Computed values

compound	space group	functional	remark	result
Pnma LaLuO3(001) on Pnma LaYO3(001), fit 3	-	r2SCAN+rVV10	-	work of separation 2.97 J/m2; minimum distance across the interface d_min 2.17 angstrom
orthorhombic Mo₂C(101) on top of tetragonal Zr₃GeO₈(101)	-	r2SCAN+rVV10	this method failed a lab check: work of separation	work of separation 2.27 J/m2
β-PbF₂(111) on monoclinic HfS₃(001), coincidence cell 2	-	r2SCAN+rVV10 with HSE06 band edges	-	VBO (film − the substrate) -0.784 eV; CBO (film − the substrate) 2.71 eV
hexagonal Zr(0001) on top of hexagonal YB₂(101̄1)	-	r2SCAN+rVV10	-	work of separation 3.12 J/m2; minimum distance across the interface d_min 2.45 angstrom; contact potential difference Φ(film) − Φ(substrate) 1.10 eV
Fm-3m Cu(111) on P-3m1 BaMg2Bi2(0001)	-	r2SCAN+rVV10	-	minimum distance across the interface d_min 2.62 angstrom; interface dipole potential 1.89 eV
fcc Cu(100) on top of trigonal Hf₂N₂S(011̄1)	-	r2SCAN+rVV10	-	minimum distance across the interface d_min 2.07 angstrom; interface dipole potential 0.478 eV
rhombohedral CuFeO₂(011̄2) on tetragonal SrHCl(001)	-	r2SCAN+rVV10 with HSE06 band edges	-	VBO (film − the substrate) 0.957 eV; CBO (film − the substrate) -2.37 eV
In on top of AlP(110)	-	DFT (r2SCAN)	-	interfacial energy 0.531 J/m2
tetragonal ScTi₂Ga₄	I4/mmm, #139	DFT (r2SCAN)	-	V/N 16.8 Å³/atom
cubic CaF₂(111) on tetragonal CsN₃(100)	-	r2SCAN+rVV10 with HSE06 band edges	-	VBO (film − the substrate) -3.21 eV; CBO (film − the substrate) 0.880 eV
tetragonal ZnSnAs₂(110) on top of hexagonal MoS₂(0001)	-	r2SCAN+rVV10	-	work of separation 0.258 J/m2; minimum distance across the interface d_min 3.21 angstrom; interface dipole potential -0.121 eV
cubic Laves phase ScNi₂(100) on top of Ruddlesden-Popper Ba₂ZrS₄(001)	-	r2SCAN+rVV10	this method failed a lab check: work of separation	work of separation 1.96 J/m2